TlInSe3 [R3m] by LDA → c11 100.3 GPa, c12 42.34 GPa, c13 36.05 GPa, c33 65.27 GPa, c44 0.11 GPa
VCo2AlO6 (vanadium cobalt aluminum oxide) [R3] by MACE-MPA-0 (machine-learned potential) → c11 10.20 GPa, c12 358.7 GPa, c13 111.9 GPa, c33 255.3 GPa, c44 -71.45 GPa
GeTiN2 [R-3m] by MACE-MPA-0 (machine-learned potential) → c11 282.2 GPa, c12 96.38 GPa, c13 90.73 GPa, c33 294.6 GPa, c44 -26.31 GPa
Fe5Co2PdNi2 intermetallic [P4/mmm] by PET-OMat-S (machine-learned potential) → c11 148.1 GPa, c12 185.1 GPa, c13 141.1 GPa, c33 228.0 GPa, c44 93.24 GPa
ScAl4BN6 [P3m1] by SevenNet-0 (machine-learned potential) → c11 209.8 GPa, c12 230.9 GPa, c13 132.6 GPa, c33 378.6 GPa, c44 53.13 GPa
CdSnO2 (cadmium tin oxide) [I4mm], using the CuSnO2 cell parameters by PBEsol → c11 139.4 GPa, c12 216.5 GPa, c13 194.0 GPa, c33 275.3 GPa, c44 -20.34 GPa
ScPO4 [I-4] by MACE-MPA-0 (machine-learned potential) → c11 38.19 GPa, c12 -9.92 GPa, c13 7.90 GPa, c33 35.80 GPa, c44 -0.01 GPa
beta-titanium by PBEsol (remark: doubtful: the cell is unstable against strain in DFT) → c11 101.3 GPa, c12 119.6 GPa, c44 40.45 GPa
Co2NiGe2Si [P3m1] by MACE-MPA-0 (machine-learned potential) (remark: doubtful: it relaxed to a cell whose proportions differ from the given one's by over 8%) → c11 178.3 GPa, c12 213.0 GPa, c13 84.25 GPa, c33 111.8 GPa, c44 -928.8 GPa
KLiNb2O6 [R3] by SevenNet-0 (machine-learned potential) → c11 94.96 GPa, c12 52.60 GPa, c13 25.24 GPa, c33 156.6 GPa, c44 -92.57 GPa
B2 TiRh [Pm-3m] by PBEsol (remark: doubtful: the cell is unstable against strain in DFT) → c11 157.4 GPa, c12 232.9 GPa, c44 64.70 GPa
BaCu2PCl [I4mm] by PBE (remark: doubtful: the cell is unstable against strain in DFT) → c11 58.11 GPa, c12 36.70 GPa, c13 3.86 GPa, c33 9.71 GPa, c44 -20.18 GPa